an isolated pair of neutral N and Sb atoms, lowest electronic state found, spin-unrestricted; scalar-relativistic r2SCAN; net number of unpaired spins (0.45 Å apart): 2; net number of unpaired spins (0.5 Å apart): 2; net number of unpaired spins (0.6 Å apart): 2; net number of unpaired spins (0.7 Å apart): 2; net number of unpaired spins (0.8 Å apart): 2; net number of unpaired spins (0.9 Å apart): 2
isolated neutral He–Cr atom pair, lowest electronic state found, spin-unrestricted; scalar-relativistic ωB97M-V (remark: unlike r2SCAN's); net number of unpaired spins (0.15 Å apart): 2; net number of unpaired spins (0.3 Å apart): 0.00; net number of unpaired spins (0.35 Å apart): 0.00; net number of unpaired spins (0.4 Å apart): 0.00; net number of unpaired spins (0.7 Å apart): 0.00; net number of unpaired spins (1.3 Å apart): 4